DFT results

With r2SCAN, we obtain for triclinic VW$_8$O$_{25}$ (space group P-1) (remark: the magnetic order is undecided) a magnetic moment of 0.02 μB/atom. Calculations on rhombohedral RbBiS$_2$ (space group R-3m) (elements: metals) with r2SCAN+rVV10 yield an energy of the cheapest swap of two unlike atoms of 1.58 eV. With r2SCAN, we obtain for orthorhombic TaNbB$_2$ (space group Amm2) a magnetic moment of 0.00 μB/atom. With a learned potential, on slabs that it relaxed and DFT didn't, we obtain for tetragonal CsHf$_{10}$RhZn$_3$Bi$_4$ (space group P4mm) a mean surface energy of the equilibrium shape, from slabs that a learned potential relaxed and DFT didn't of 0.60 J/m², a share of the equilibrium shape on its main form of face, from slabs that a learned potential relaxed and DFT didn't of 64 %, a flatness of the equilibrium shape, from slabs that a learned potential relaxed and DFT didn't of 3.53, an elongation of the equilibrium shape, from slabs that a learned potential relaxed and DFT didn't of 1 and a sphericity of the equilibrium shape, from slabs that a learned potential relaxed and DFT didn't of 0.70.